{"formula": "orthorhombic NiCu2O3(010) surface", "sg": "Pmmn, no. 59", "case": "film thickness 4.7 Å", "xc": "HSEsol", "remark": "not the ground state", "computed band gap [eV]": 0.00}
{"formula": "HfNb2MoC4", "sg": "C2/m", "case": "(010) surface, 6.3 Å film", "xc": "optB88-vdW", "computed band gap [eV]": 0.00}
{"formula": "RbKAg2Te2", "sg": "P-3m1", "case": "(11-20) surface, 11.8 Å film", "xc": "HSE06", "computed band gap [eV]": 2.02}
{"formula": "orthorhombic CdCaBaAs2(010) surface", "sg": "Cmc21, no. 36", "case": "film thickness 8.8 Å", "xc": "PBEsol", "computed band gap [eV]": 0.55}
{"formula": "monoclinic InSbTe2", "sg": "P21/m, no. 11", "xc": "HISS", "computed band gap [eV]": 0.00}
{"formula": "wurtzite MgS", "xc": "r2SCAN+D4", "computed band gap [eV]": 4.14}
{"formula": "orthorhombic In2Al2Mo2Sc", "sg": "Imm2, no. 44", "xc": "PBEsol", "computed band gap [eV]": 0.00}
{"formula": "monoclinic BiSb3Se2Te4", "sg": "Pm, no. 6", "xc": "HSE06+D3", "computed band gap [eV]": 0.39}
{"formula": "monoclinic Ga2MgAg2Y2", "sg": "C2/m, no. 12", "xc": "SG4", "computed band gap [eV]": 0.00}
{"formula": "tetragonal Ir4Mg(110) surface", "sg": "I4/m, no. 87", "case": "film thickness 4.3 Å", "xc": "HSE06", "computed band gap [eV]": 0.00}
{"formula": "cubic Ru6Hf2C(111) surface", "sg": "Fm-3m, no. 225", "case": "film thickness 13.7 Å", "xc": "HSE06", "computed band gap [eV]": 0.00}
{"formula": "cubic RhZrAs(110) surface", "sg": "F-43m, no. 216", "case": "film thickness 8.5 Å", "xc": "LDA", "remark": "doubtful: the gap is so narrow that the bands may be crossed or inverted", "computed band gap [eV]": 0.13}
{"formula": "tetragonal Sn3MgO4", "sg": "I4mm, no. 107", "xc": "HSEsol", "computed band gap [eV]": 1.61}
{"formula": "InCuTiMg", "case": "(110) thin film, t ≈ 11 Å, outermost In atoms replaced with Al", "xc": "HSE06", "computed band gap [eV]": 0.00}
{"formula": "cubic MoV2Ti(110) surface", "sg": "Fm-3m, no. 225", "case": "film thickness 4.3 Å", "xc": "LDA", "computed band gap [eV]": 0.00}
{"formula": "BaSr2Ru3O9", "sg": "R3m", "xc": "PBEsol", "computed band gap [eV]": 0.00}